Computed values

DFT (r2SCAN) gives Sc3GeSe2 (Immm) a volume of 20.7 Å³ per atom.

DFT-PBEsol predicts that Zn2Ni4CoSi8 (I4/mmm) has a volume of 13.1 Å³ per atom.

DFT (r2SCAN) predicts that GaCs2P (Fmmm) has a volume of 37.6 Å³ per atom.

DFT (r2SCAN) gives Cu3Mn (Pm-3m) a formation energy of 0.01 eV per atom.